[r²SCAN+rVV10] NH2/NH-terminated β-Si3N4(0001) (6.0 NH2 nm⁻², 6.0 NH nm⁻²), band of the symmetric N-H stretch of weakly hydrogen-bonded NH2 bonded to Si (the higher in wavenumber of 2 such; 3 modes per cell) at the reacting site after the step N-H* + MoCl5 → N-MoCl4* + HCl, cell area 1.5 nm² (remark: such values missed their lab check in r2SCAN+rVV10; the product may have lower forms): harmonic wavenumber of the lowest mode in the band = 3505 cm⁻¹, ω_harm (highest mode of the band) = 3535 cm⁻¹
[r²SCAN+rVV10] OH-terminated amorphous SiO2 (4.1 OH nm⁻²), band of the wag of CH2 bonded to C and N (mixed with the umbrella of CH3 bonded to C; 3 modes per cell) at the reacting site after the step O-H* + Hf(NEtMe)4 → O-Hf(NEtMe)3* + HNEtMe, cell area 1.5 nm² (remark: such values missed their lab check in r2SCAN+rVV10; one small patch, and a learned potential made the glass; the product may have lower forms): harmonic wavenumber of the lowest mode in the band = 1362 cm⁻¹, ω_harm (highest mode of the band) = 1378 cm⁻¹
[r²SCAN+rVV10] clean 2×1-reconstructed Ge(001) surface, band of the antisymmetric deformation of SiH3 bonded to Si (2 modes per cell) at the reacting site after the step Si2H6(g) → Si2H5* + H* (at neighbouring atoms of two dimers in one row (bare Ge and bare Ge)), cell area 2.6 nm² (remark: the product may have lower forms): harmonic wavenumber of the lowest mode in the band = 927 cm⁻¹, ω_harm (highest mode of the band) = 931 cm⁻¹
[r²SCAN+rVV10] H-passivated Si(001)-2×1, band of the Si-H stretch of SiH2 bonded to two Si (4 modes per cell) at the reacting site before the step H* + H* → H2(g) (with both atoms from the first of two neighbouring top atoms that aren't dimerised (SiH-H and SiH-H); each site atom also has an outer H), cell area 2.4 nm²: harmonic wavenumber of the lowest mode in the band = 2160 cm⁻¹, ω_harm (highest mode of the band) = 2207 cm⁻¹, vibrational wavenumber (harmonic, probing field normal to the surface) = 2189 cm⁻¹, IR frequency in the harmonic approximation, with the E-field along the surface = 2169 cm⁻¹
[r²SCAN+rVV10] hydroxyl-covered (0001) face of alpha-Al2O3 with 15.3 bridged OH groups/nm², band of the umbrella of CH3 bonded to O (3 modes per cell) at the reacting site after the step O-H* + Hf(OMe)4 → O-Hf(OMe)3* + MeOH, cell area 1.4 nm² (remark: such values missed their lab check in r2SCAN+rVV10; the product may have lower forms): harmonic wavenumber of the lowest mode in the band = 1455 cm⁻¹, ω_harm (highest mode of the band) = 1463 cm⁻¹
[r²SCAN+rVV10] 4H-SiC(0001), with one OH on each top Si atom, band of the bend of OH bonded to Si (the lower in wavenumber of 2 such; 11 modes per cell), 1.0 nm² cell (remark: an idealized termination): harmonic wavenumber of the lowest mode in the band = 988 cm⁻¹, ω_harm (highest mode of the band) = 1022 cm⁻¹
[r²SCAN+rVV10] Ru(0001), with a quarter layer of O in hcp hollows (2×2), band of the symmetric Ru-O stretch of O bonded to three Ru (mixed with the motion of the slab's own bonds; 4 modes per cell), 1.0 nm² cell (remark: such values missed their lab check in r2SCAN+rVV10): harmonic wavenumber of the lowest mode in the band = 520 cm⁻¹, ω_harm (highest mode of the band) = 539 cm⁻¹